formula	system	functional	largest C-Ru-I angle [degrees]
gaseous RuI(CO)4⁻	singlet, anion of: tetracarbonyliodoruthenium	ωB97X-D3(BJ)	119